Calculated properties

cinnabar (HgS) by r2SCAN+D4 → density 7.92 g/cm³, energy above competing phases -152 meV/atom [measured: density 8.1 g/cm³ (alpha, 298 K)]
Pd32C (Pm-3m), no spin by r2SCAN+rVV10 → density 11.85 g/cm³, cohesive energy 4.52 eV/atom, states at Fermi level 1.801 per eV per atom
SrLaAlO4 (I4mm) by r²SCAN → density 5.94 g/cm³, energy above competing phases 5 meV/atom, cohesive energy 6.40 eV/atom [measured: SrLaAlO4 (tetragonal, I4/mmm): density 5.93 g/cm³]
Pr3SiS2 (Immm), ISPIN = 1 by r2SCAN+rVV10 → density 5.52 g/cm³, states at Fermi level 0.29 per eV per atom
βII-Li2CoSiO4 by r2SCAN+U → density 3.38 g/cm³, energy above competing phases -31 meV/atom
Ca2Pt7InAs3 (I-4m2) by r²SCAN → density 12.40 g/cm³, energy above competing phases -2 meV/atom, cohesive energy 5.02 eV/atom, states at Fermi level 0.33 per eV per atom
Y2RhGa3 (Cm) by r2SCAN+rVV10 → density 6.97 g/cm³, energy above competing phases 39 meV/atom, cohesive energy 4.77 eV/atom, states at Fermi level 0.57 per eV per atom
Zr2PI2 (P-3m1) by r2SCAN+D4 → density 5.74 g/cm³, energy above competing phases -46 meV/atom, states at Fermi level 0.23 per eV per atom
Ba2Hf3S8 (C2/m) by r2SCAN+rVV10 → density 5.07 g/cm³, energy above competing phases 54 meV/atom, cohesive energy 5.81 eV/atom
LiCaGaF6 (P-31c) by r²SCAN → density 3.53 g/cm³, energy above competing phases -20 meV/atom, cohesive energy 4.75 eV/atom
Pb7BeTi8O24 (Pm) by B3LYP → density 6.42 g/cm³, energy above competing phases 35 meV/atom
Zr2Pd3Cd (P4mm) by r²SCAN → density 9.41 g/cm³, energy above competing phases 4 meV/atom, cohesive energy 4.78 eV/atom, states at Fermi level 0.48 per eV per atom